* (101) surface of α-cristobalite SiO₂ with 4.9 Q³ silanols per nm², reaction In-O-H* + Zr(NMe2)4 → In-O-Zr(NMe2)3* + HNMe2 (next cycle's ligand exchange; following O-H* + InMe3 → O-InMe2* + CH4 and then O-InMe2* + H2O → O-InMe(OH)* + CH4 and then O-InMe(OH)* + H2O → O-In(OH)2* + CH4; the grafted In is bonded to one O and one OH of the surface), calculated in a cell of 1.63 square nanometers: HSE06-D3(BJ)//r2SCAN+rVV10 (remark: the starting surface has a lower form) calculated E_gap (thin slab, incl. surface states, before reaction) 6.17 eV, highest occupied orbital energy E_HOMO of the unreacted slab (vacuum level at zero) -8.52 eV, vacuum-aligned lowest empty level of the slab before the surface reaction -2.35 eV, calculated transition-state bandgap of the thin slab with surface states included 4.19 eV, calculated HOMO–LUMO gap of the thin slab after reaction (including surface states, any gaseous by-product removed) 4.59 eV, highest occupied level of the slab relative to the vacuum level after the reaction and removal of any gaseous product -5.80 eV
* β-Si3N4(0001) with 6.0 F and 6.0 NH per nm², etch step (*N)SiF3 + HCl(g) → *NH + SiClF3(g) (HCl breaking the last Si-N back bond; once the site has reacted with 2 HF), 1.50 nm² cell: r2SCAN+rVV10 (remark: one edge is a state of the slab's back) calculated electronic gap of the starting thin slab model, counting surface states 4.62 eV, calculated HOMO–LUMO gap of the thin slab after the step (including surface states, any gaseous product removed) 4.61 eV
* amorphous Al₂O₃ surface with 7.2 fluorine atoms per square nanometer, etch step HCl(g) → Cl (on 1 Al) + H (on 1 O), with the surface's O-Al and O-Al parted (HCl splitting its H-Cl bond, starting over Al and O), computational cell spanning 1.11 nm² in the surface plane: HSE06-D3(BJ)//r2SCAN+rVV10 (remark: one patch of a glass that a learned potential made; the surface is metastable, as it has a lower form) calculated electronic gap of the starting thin slab model, counting surface states 5.53 eV, slab valence band maximum (VBM) including surface states, relative to vacuum, before reaction -9.28 eV, LUMO level of the slab before the etch step (E_vac = 0) -3.74 eV, calculated transition-state bandgap of the thin slab with surface states 5.57 eV
* H-Ge(100) surface (2×1, 1 H on each dimer atom), etch step (*Ge)2(*GeH)Ge(CH3) + H2O(g) → (*Ge)2Ge(CH3)(OH) + *GeH2 (H2O breaking the Ge-Ge dimer bond), computational cell spanning 1.28 nm² in the surface plane: HSE06-D3(BJ)//r2SCAN+rVV10 (remark: its k-points omit Γ, so the gap may be too wide) calculated electronic gap of the starting thin slab model, counting surface states 1.75 eV, slab valence band maximum (VBM) including surface states, relative to vacuum, before reaction -4.97 eV, LUMO level of the slab before the etch step (E_vac = 0) -3.23 eV, calculated transition-state bandgap of the thin slab with surface states 1.68 eV, calculated thin-slab band gap including surface states with the products adsorbed 1.86 eV